Computed values

r2SCAN+rVV10 gives AuGeSb₂ (#122) a DOS at the Fermi level of 0.42 per eV per atom.
DFT (r2SCAN) gives Cu₈Zn₂Al (#12) a DOS at the Fermi level of 0.27 per eV per atom.